Calculated properties

dication [Ni(C3H10N2)(H2O)4]²⁺ in water, octahedral, triplet, ligand bound by 2 amine N; ligand, in any protonation state: 1,3-diaminopropane by B3LYP-D4/C-PCM with 12 explicit outer waters => avg. d(Ni–N_amine) 2.083 Å, average nickel–water bond length 2.156 Å, no. of H-bonds donated to outer H₂O 8, hydrogen-bond number N_HB (donor: outer waters, acceptor: solute) 3